Simulation summary

vdW-DF-cx run on tetragonal barium strontium tantalum oxide (BaSrTa2O6) (P4/mmm), +3.6% [001]/[110] shear strain finished: density of electronic states g(E) within roughly 0.2 eV on either side of the Fermi level = 0.239 states/eV per atom, elastic strain energy = 3.673 meV per atom, shear component of the stress tensor = 2.528 GPa
WC run on SrYAu2Zn2 (P-3m1) finished: theoretical VBM–CBM gap = 0.00 eV
r2SCAN meta-GGA run on triclinic HfK2BaSe3S (P1) finished: polycrystalline shear modulus in the Voigt-Reuss-Hill approximation = 10.64 GPa, E_VRH = 27.60 GPa, VRH Poisson's ratio = 0.297, polycrystalline longitudinal sound velocity = 2.987 km s⁻¹, transverse elastic wave velocity in the polycrystal = 1.605 km s⁻¹
r²SCAN+rVV10 run on cubic Ti-Ru-Cu compound TiRuCu4 (F-43m) finished: E_f = -0.04 eV per atom
DFT (PBEsol) run on LiBaSH (P4/nmm) finished: C13 = 0.50 GPa, C33 = 70.03 GPa, C44 = 6.62 GPa, VRH Poisson's ratio = 0.286
rVV10 run on monoclinic BiAsSe (C2/m), P = 1 GPa finished: mean atomic volume = 28.3 Å3/atom
DFT (PBEsol) run on Hg2Zn4TeSSe4 (C2), +2.4% shear strain between [100] and [010] (remark: without LO-TO splitting) finished: top zone-centre optical mode = 291 1/cm
LDA (VWN) run on rhombohedral As2SSe2 (R-3m), -2.25% isotropic strain within the (0001) plane finished: theoretical VBM–CBM gap = 0.46 eV [experimental value: unstrained As2SSe2 (amorphous): optical gap 1.62 eV (298 K, glass; edge at 15% transmission, 0.178 cm thick (absorption about 8 cm-1), optical transmission)]
r²SCAN+D3(BJ) run on rhombohedral Ga2Tl2Se3Te (R3m), +0.8% isotropic strain within the (0001) plane finished: out-of-plane strain normal to (0001) = -0.614 %
DFT (PBEsol) run on tetragonal V-Ni-Al-Ga compound V2Ni4Al3Ga3 (I4/mmm) finished: E_f = -0.44 eV per atom
MS2 run on cubic Ca-La-Cu-Ga compound CaLaCuGa (F-43m) finished: theoretical VBM–CBM gap = 0.00 eV
DFT (PBEsol) run on Cd2Hg2SeTe3 (Pmm2) finished: lowest zone-centre optic mode frequency (negative when imaginary) = 23.24 1/cm, average lattice thermal conductivity at 300 K = 1.477 W/mK, average lattice thermal conductivity of the isotopically pure crystal at 300 K = 1.482 W/mK
r2SCAN meta-GGA run on tetragonal LaAs2O4I (P4/mmm) finished: mass per unit volume = 5.979 g/cm³, average distance from each atom to its closest neighbor = 2.295 Å, lattice constant a = 3.768 Å, cell parameter along the c axis = 9.383 Å, average As-site bond length (4 nearest neighbors) = 2.067 Å
r2SCAN meta-GGA run on orthorhombic tantalum zirconium titanium nitride (TaZr2TiN4) (Cmmm) finished: density of electronic states g(E) within roughly 0.2 eV on either side of the Fermi level = 0.407 states/eV per atom
r²SCAN+rVV10 run on monoclinic P8Se3S (Cm) finished: me* = 0.23 m0
r2SCAN meta-GGA run on orthorhombic titanium iridium silicide (Ti2IrSi2) (Immm) finished: mean atomic volume = 14.7 Å3/atom